First-principles data

Q: What does r²SCAN give for Bi2NiO4 (P4/ncc)?
A: The formation energy per atom is -1.24 eV per atom.

Q: What does r²SCAN give for Pt14CuGe (P-1)?
A: The formation energy per atom is -0.09 eV per atom.

Q: What does r²SCAN+U give for Ti9W2O24 (C2/m)?
A: The formation energy per atom is -3.04 eV per atom.

Q: What does r²SCAN give for AgAu2Sc2InO6 (C2/m)?
A: The formation energy per atom is -2.03 eV per atom.

Q: What does r²SCAN give for LaRh2P2 (P4/nmm)?
A: The formation energy per atom is -1.23 eV per atom.

Task: estimate the r²SCAN+D4 result for Ti2Nb4N3Cl5F (Cm).
Answer: formation energy per atom -1.70 eV per atom

Task: estimate the r²SCAN result for SnTa4O11 (P2/c).
Answer: formation energy per atom -2.90 eV per atom

Q: What does r²SCAN+rVV10 give for ordered AcAs0.2P0.8 (P63/mmc)?
A: The formation energy per atom is -1.71 eV per atom.

Q: What does r²SCAN give for MnPd5Cd4 (P2/m)?
A: The formation energy per atom is -0.46 eV per atom.

Task: estimate the r²SCAN result for Hf5TiN6 (C2/m).
Answer: formation energy per atom -1.91 eV per atom

Q: What does r²SCAN+rVV10 give for Mg14SnSe16 (I4/mmm)?
A: The formation energy per atom is -1.35 eV per atom.

Task: estimate the r²SCAN result for LaAu3O6 (C2/c).
Answer: formation energy per atom -1.14 eV per atom

Q: What does r²SCAN+rVV10 give for CsK(SH)(SeH) (P21)?
A: The formation energy per atom is -0.87 eV per atom.

Task: estimate the r²SCAN+rVV10 result for Cs2Y2S3 (R-3m).
Answer: formation energy per atom -1.85 eV per atom

Task: estimate the r²SCAN result for MnAu3Pb2Sn2 (P-3m1).
Answer: formation energy per atom -0.07 eV per atom

Q: What does r²SCAN+rVV10 give for Ca9Sb2Te6 (R-3)?
A: The formation energy per atom is -1.64 eV per atom.

Q: What does r²SCAN+rVV10 give for La7BiO12 (R-3)?
A: The formation energy per atom is -3.39 eV per atom.

In the lab, ZrO2 (baddeleyite, P21/c) shows a formation enthalpy of -258.2 kcal/mol.
Q: What does r²SCAN give for anatase-type zirconia (I41/amd)?
A: The formation energy per atom is -3.69 eV per atom.

Q: What does r²SCAN give for Li4Ca2Si2S3 (R-3m)?
A: The formation energy per atom is -1.35 eV per atom.

Task: estimate the r²SCAN result for Heusler Pd2TiSn (Fm-3m).
Answer: formation energy per atom -0.61 eV per atom

Q: What does r²SCAN give for Nb15Mn16Si (Fm-3m)?
A: The formation energy per atom is 0.01 eV per atom.

Task: estimate the HSEsol result for CuBeP (F-43m).
Answer: formation energy per atom -0.20 eV per atom

Q: What does r²SCAN give for Na3In2V3O12 (Ia-3d)?
A: The formation energy per atom is -2.37 eV per atom.

Q: What does r²SCAN give for Dy2Ni4H (Imm2)?
A: The formation energy per atom is -0.38 eV per atom.

Q: What does r²SCAN give for Be4Ga8Sn4As16H (P2)?
A: The formation energy per atom is -0.29 eV per atom.

Q: What does r²SCAN+rVV10 give for CsCuZrTe3 (Cmcm)?
A: The formation energy per atom is -0.98 eV per atom.

Q: What does PBEsol give for Ba5Pt2Ga2O5 (I4/mmm)?
A: The formation energy per atom is -2.02 eV per atom.

Task: estimate the PBE0 result for ordered Ba0.8Sr0.2O (I4/m).
Answer: formation energy per atom -2.62 eV per atom

Q: What does r²SCAN give for Ti4Co7Si4 (P-4m2)?
A: The formation energy per atom is -0.67 eV per atom.

Task: estimate the r²SCAN+U result for LiCuO2 (I41/amd).
Answer: formation energy per atom -1.23 eV per atom

Q: What does r²SCAN give for La2Sc2O (P4/mmm)?
A: The formation energy per atom is -1.28 eV per atom.

Q: What does r²SCANh give for Ag8PbMg16ZnGa6S32 (P-42m)?
A: The formation energy per atom is -1.13 eV per atom.